When Ta2B (I4/mcm) (+3% uniaxial strain along [100]) is calculated with PET-OMat-S (machine-learned potential), the energy relative to the unstrained cell is 15.65 meV/atom and the uniaxial stress, positive in tension is 11.95 GPa.

We ran GFN1-xTB (tight binding) on monoclinic Al7GaP2As6 (Pm) (biaxially strained by -1% in the (100) plane) and found that its energy relative to the unstrained cell is 1.439 meV/atom and its mean in-plane stress, positive in tension is -1.077 GPa.

We ran GGA-PBEsol on tetragonal Mg4Ca4Si3Ge (I4mm) (biaxially strained by +1% in the (001) plane) and found that its energy relative to the unstrained cell is 1.282 meV/atom and its mean in-plane stress, positive in tension is 0.942 GPa.

We ran r²SCAN on hexagonal TlBa2PCl2 (P-6m2) (+4.5% (0001) biaxial strain, out-of-plane dimension fixed) and found that its energy relative to the unstrained cell is 26.40 meV/atom and its mean in-plane stress, positive in tension is 2.605 GPa.

We ran GGA-PBEsol on cubic NbZnF6 (Fm-3m) (biaxially strained by -0.5% in the (001) plane) and found that its energy relative to the unstrained cell is 0.780 meV/atom and its mean in-plane stress, positive in tension is -1.124 GPa.

We ran PET-OMat-S (machine-learned potential) on D019 WCo3 (P63/mmc) (-0.8% biaxial strain in the (10-10) plane) and found that its energy relative to the unstrained cell is 2.390 meV/atom and its mean in-plane stress, positive in tension is -4.181 GPa.

When rhombohedral Ga4In3P4As3 (R3m) (biaxially strained by -3% in the (0001) plane) is calculated with r²SCAN, the energy relative to the unstrained cell is 22.30 meV/atom and the mean in-plane stress, positive in tension is -5.206 GPa.

When monoclinic InCuCoSb (P2/m) ([010] axis strained uniaxially by +1.6%) is calculated with MACE-MPA-0 (machine-learned potential), the energy relative to the unstrained cell is 1.094 meV/atom and the uniaxial stress, positive in tension is 1.223 GPa.

When Ag3AsO4 (R3c) (+1% uniaxial strain along [11-20], other dimensions held) is calculated with GGA-PBEsol, the energy relative to the unstrained cell is 0.183 meV/atom and the uniaxial stress, positive in tension is 0.768 GPa.

When Ta8Co2AlGa (P422) (-3% biaxial strain in the (001) plane) is calculated with PET-OMat-S (machine-learned potential), the energy relative to the unstrained cell is 33.87 meV/atom and the mean in-plane stress, positive in tension is -11.60 GPa.

We ran GGA-PBEsol on RbReO4 (I41/a) (+1% biaxial strain in the (100) plane) and found that its energy relative to the unstrained cell is 0.321 meV/atom and its mean in-plane stress, positive in tension is 0.272 GPa.

When tetragonal InPt6Co (P4/mmm) (biaxially strained by -1% in the (001) plane) is calculated with GGA-PBEsol (remark: not the ground state), the energy relative to the unstrained cell is 2.497 meV/atom and the mean in-plane stress, positive in tension is -2.879 GPa.